Simulation summary

| formula | system | functional | remark | Si–H bond length in charge state +1 [Å] | harmonic wavenumber of the Si-H stretching vibration for charge state +1 [cm-1] | fundamental Si-H stretch frequency (anharmonic), charge state +1 [cm-1] | harmonic Si–deuterium stretch wavenumber, q = +1 [cm-1] | anharmonically corrected Si-D stretch wavenumber for charge state +1 [cm-1] |
|---|---|---|---|---|---|---|---|---|
| an N vacancy with added 2 H near the interface of Si3N4 on the polar faces of GaN | 1.4 Å into the amorphous Si3N4 from interface 2, the N face, (000-1), of GaN against Si3N4 | r2SCAN | one site in one model; this method missed its lab check | 1.471 | 2283 | 2224 | 1642 | 1612 |